Simulation summary

Task: estimate the LDA (VWN) result for PtAg$_2$H$_2$ (Immm) (+1.5% uniaxial strain parallel to [010]).
Answer: average DOS within approximately ±0.2 eV of the Fermi level 0.164 states/eV per atom

Task: estimate the PBEsol+SOC result for WAg (Cmmm).
Answer: average DOS within approximately ±0.2 eV of the Fermi level 0.652 states/eV per atom and avg. Fermi velocity v$_F$ 5.314 10⁵ m/s

Task: estimate the r2SCAN meta-GGA result for Cr$_2$Au (I4/mmm) (with the lattice vectors of Cr$_2$Tl).
Answer: average DOS within approximately ±0.2 eV of the Fermi level 1.212 states/eV per atom and avg. Fermi velocity v$_F$ 2.783 10⁵ m/s

Q: What does PBE+D3(BJ) give for VSnS$_3$Se (P3m1)?
A: The average DOS within approximately ±0.2 eV of the Fermi level is 0.438 states/eV per atom, the spin polarization P close to the Fermi level is 71.35 % and the largest atomic spin magnetic moment is 1.193 μB.

Q: What does DFT (PBEsol) give for Pb$_2$TiNbO$_6$ (P4/mmm) (external pressure of 2.5 GPa)?
A: The average DOS within approximately ±0.2 eV of the Fermi level is 0.233 states/eV per atom.

Task: estimate the DFT (PBE) result for MnFeB$_2$ (P2$_1$/m) (+0.5% (001) biaxial strain).
Answer: average DOS within approximately ±0.2 eV of the Fermi level 0.459 states/eV per atom, spin polarization P close to the Fermi level -56.04 % and largest atomic spin magnetic moment 1.823 μB

Task: estimate the DFT-LDA result for HfNbVSi$_6$ (P2).
Answer: average DOS within approximately ±0.2 eV of the Fermi level 0.279 states/eV per atom

Q: What does DFT (PBE) give for fcc metallic silver?
A: The average DOS within approximately ±0.2 eV of the Fermi level is 0.274 states/eV per atom, the avg. Fermi velocity v$_F$ is 13.95 10⁵ m/s, the shear modulus (VRH average) is 27.51 GPa, the modulus of elasticity (Hill average) is 74.96 GPa, the second-order elastic constant C$_{11}$ is 110.5 GPa and the second-order elastic constant C$_{12}$ is 80.88 GPa.
In the lab, it shows a shear modulus of 28 GPa (fcc), a Young's modulus of 83 GPa (fcc), a C11 of 120 GPa (fcc, single crystal, 298 K) and a C12 of 93.4 GPa (A1, single crystal, 298 K, adiabatic).